1. hydroxylated monoclinic-phase HfO2 (-111), OH site density 2.3 per nm² terminal plus 2.3 per nm² bridging, reaction O-H* + Ir(acac)3 → O-Ir(acac)2* + Hacac (first ligand exchange), surface supercell of 1.31 nm²: ωB97M-V//r2SCAN+rVV10 (remark: not checked against measurements; a structure isn't fully relaxed; that state lies past the path's highest saddle) adsorption energy before reaction (negative if bound) -2.44 eV